formula, space group, system, functional, remark, result
Au1 Ba1 Cu1, "P-6m2, No. 187", "substitutional Li on the Au site (Li_Au), 1 out of 8", r2SCAN, -, density of states N(E) averaged over approximately EF ± 0.4 eV 0.412 states/eV per atom
Co10 Fe1 Mn3, "Pm, No. 6", -, MACE-MPA-0 (machine-learned potential), -, average volume per atom 10.8 Å³ per atom
Ta5NbN3, R3, -, PBEsol, -, density of states N(E) averaged over approximately EF ± 0.4 eV 0.411 states/eV per atom
Cd3 Hg2 Mg1 Te6, "P3m1, No. 156", "neutral antisite Te on the Cd sublattice (Te_Cd) (site 3 of 3), supercell of 36 atoms", r2SCAN, -, mean radial displacement of the defect's first coordination shell (positive outward) 0.179 angstrom; greatest distance moved by any host atom 0.335 angstrom
iron diantimonide, "Pnnm, No. 58", "(010) slab, 12.9 Å thick", MACE-MPA-0 (machine-learned potential), -, surface energy per unit area 0.88 J/m2
Al3 N1 P2, "P3m1, No. 156", "neutral Al vacancy (V_Al) (site 6 of 6), 48-atom supercell, elemental reference states", PBEsol, -, ΔEf 5.27 eV
B3 zinc oxide, -, "substitutional Ni on the Zn site (Ni_Zn), 1 out of 27", r2SCAN+rVV10, "doubtful: the run may have ended in a false, metastable or unconverged electronic or spin state", substitution energy E_sub 2.25 eV
Nb1 Rh2 Zn1, "I4/mmm, No. 139", -, r2SCAN, -, lattice parameter a 4.083 angstrom; c-axis length 6.987 angstrom